AlCu<sub>6</sub>Ti in Pmm2, orthorhombic, neutral Cu-site vacancy (VCu) (site 1 of 4), 32-atom cell by DFT (r2SCAN) -> density of states within about 0.4 eV of the Fermi level 0.440 states/eV per atom
umangite (Cu<sub>3</sub>Se<sub>2</sub>), (100) facet, 9.4 Å film by vdW-DF-C09 (remark: doubtful: it includes the strain energy of another functional's geometry) -> surface energy 1.39 J/m2
Sc2AlN3 in C2/m, (100) surface, 4.6 Å film by DFT-PBEsol -> surface energy 3.26 J/m2
body-centered cubic elemental thallium, (111) facet, 12.6 Å film by RPBE -> computed band gap 0.00 eV; vs measured: bulk Tl (hexagonal): band gap = 0 eV (metallic, no gap)
AgHf<sub>2</sub> in I4/mmm, tetragonal by DFT-PBE -> density of states within about 0.4 eV of the Fermi level 0.492 states/eV per atom
GeSb2S2Te2 in R3m, sheet, 2 layers by rev-vdW-DF2 (remark: doubtful) -> ionization energy 4.29 eV
HfTiO4 in P21/m, (010) surface, 7.7 Å film by HSEsol -> computed band gap 5.44 eV; vs measured: HfTiO4 (orthorhombic, Pbcn): optical gap = 3.42 eV (nanostructure, nanocrystalline sputtered film, allowed indirect transition, optical transmission)
Si<sub>3</sub>C in P-4m2, tetragonal, neutral Si-site vacancy (VSi) (next to 4 Si), 32-atom cell by DFT-PBEsol -> density of states within about 0.4 eV of the Fermi level 0.099 states/eV per atom
Ga<sub>2</sub>Ag in P4/mmm, tetragonal, neutral Ga-site vacancy (VGa), 24-atom cell, Ga-rich by DFT-PBE -> formation energy 0.60 eV
VMoS<sub>4</sub> in P-6m2, hexagonal, neutral S-site vacancy (v<sub>S</sub>) (next to 3 V), 24-atom cell by PBE+D3(BJ) -> mean outward shift of the defect site's first shell of neighbours 0.188 Å, largest shift of a host atom 0.519 Å
Hf<sub>2</sub>SrBaO<sub>6</sub> in Amm2, orthorhombic by r²SCAN+D3(BJ) (remark: doubtful) -> shear modulus (Hill average) 105.5 GPa, Young's modulus (Hill average) 261.7 GPa, highest zone-centre vibration of the computed cell 809.3 cm⁻¹, Poisson's ratio (Hill average) 0.240, longitudinal speed of sound in a polycrystal 6.218 km/s, transverse speed of sound in a polycrystal 3.636 km/s
In<sub>3</sub>P<sub>2</sub>Sb in I-4m2, tetragonal, neutral Sb-on-P antisite defect (SbP), 30-atom cell, from the pure elements by PBE+D3 (remark: doubtful: it includes the strain energy of another functional's geometry) -> formation energy 0.49 eV